Computed values

Within LDA, CuAu-ordered GaP0.5As0.5 [P-4m2] (-1% biaxial strain in the (100) plane) is found to have a ΔE vs. the undeformed cell of 2.345 meV atom⁻¹ and a ⟨σ_∥⟩ (tension positive) of -1.824 GPa.

Ge7Si5 [P3m1] was studied in PBEsol (remark: doubtful: the gap is so narrow that the bands may be crossed or inverted), where its computed VBM–CBM gap equals 0.1 eV.

AlCu [R-3m] (-1.2% uniaxial strain along [0001]) was studied in PBE, where its mean density of states in a window of roughly ±0.2 eV centred on E_F equals 0.314 states/eV per atom and its average v_F equals 9.585 10⁵ m/s.

Within PBE+U, F7Hg2MnNa [Imma] is found to have an a of 7.703 Å, a lattice parameter b of 7.795 Å and a unit-cell parameter c of 11.20 Å.

Within PW91, MgZnSiO4 [Imma] (remark: doubtful) is found to have a directional harmonic mean hole mass ⟨1/m_h*⟩⁻¹ of 2.250 m0.

MoRuSi4 [Cmme] (on the lattice of NbMoSi4) was studied in r2SCAN, where its mean density of states in a window of roughly ±0.4 eV centred on E_F equals 0.186 states/eV per atom.

Ge3Ni6Si3Zr [P-6m2] was studied in PBEsol, where its computed VBM–CBM gap equals 0.0 eV.

Within PBEsol, AsCd2Cl [P3m1] is found to have a Hill-averaged shear modulus G_H of 6.44 GPa, a Young's modulus (Voigt–Reuss–Hill average) of 18.02 GPa, a single-crystal elastic constant C11 of 63.01 GPa, a single-crystal elastic constant C12 of 54.69 GPa, a single-crystal elastic constant C13 of 18.94 GPa and a single-crystal elastic constant C33 of 23.02 GPa.